{"compound": "Al₃La₂LuO₉", "space_group": "P3̄m1", "method": "r2SCAN", "hole mass (harmonic mean over directions) [m_e]": 0.856}
{"compound": "Hf₂S₅SeZr", "space_group": "P3m1", "system": "(0001)-plane biaxial strain: +1.5%, cell clamped out of plane", "method": "PBE+D3(BJ)", "hole mass (harmonic mean over directions) [m_e]": 0.318, "energy relative to the unstrained cell [meV/atom]": 4.623, "mean in-plane stress, positive in tension [GPa]": 2.336}
{"compound": "B₅InN₆", "space_group": "P6̄2m", "method": "GFN1-xTB (tight binding)", "remark": "doubtful: it relaxed to a cell whose proportions differ from the given one's by over 8%", "hole mass (harmonic mean over directions) [m_e]": 1.202}
{"compound": "K2TaNbO6", "space_group": "R3m", "method": "RPBE", "remark": "doubtful", "hole mass (harmonic mean over directions) [m_e]": 1.683}
{"compound": "Cd₃PbS₂Se₂", "space_group": "Cm", "system": "(100) in-plane biaxial strain of +1%", "method": "PBEsol", "remark": "doubtful", "hole mass (harmonic mean over directions) [m_e]": 0.753}
{"compound": "MgO₆Zn₅", "space_group": "Cm", "method": "WC", "hole mass (harmonic mean over directions) [m_e]": 0.588}
{"compound": "Ga₃In₂P₅", "space_group": "R3m", "system": "(0001) in-plane biaxial strain of -1.5%", "method": "PBEsol", "hole mass (harmonic mean over directions) [m_e]": 0.198, "energy relative to the unstrained cell [meV/atom]": 5.218, "mean in-plane stress, positive in tension [GPa]": -2.538}
{"compound": "HfO₄Ti", "space_group": "P4̄m2", "system": "fixed HfSnO₄ cell", "method": "PBEsol", "hole mass (harmonic mean over directions) [m_e]": 1.527}
{"compound": "BIn₃P₄", "space_group": "P4̄3m", "method": "WC", "remark": "doubtful", "hole mass (harmonic mean over directions) [m_e]": 0.468}
{"compound": "high cristobalite (O₂Si)", "system": "under uniaxial strain of +2.4% in the [001] direction", "method": "r2SCAN", "remark": "doubtful", "hole mass (harmonic mean over directions) [m_e]": 1.390}
{"compound": "Ge₂MgN₄Sn", "space_group": "Cm", "system": "(001) in-plane biaxial strain of +2.4%", "method": "PBE", "remark": "doubtful", "hole mass (harmonic mean over directions) [m_e]": 1.020}
{"compound": "CuS₄ScZn₂", "space_group": "I4̄2m", "method": "LAK", "hole mass (harmonic mean over directions) [m_e]": 1.338}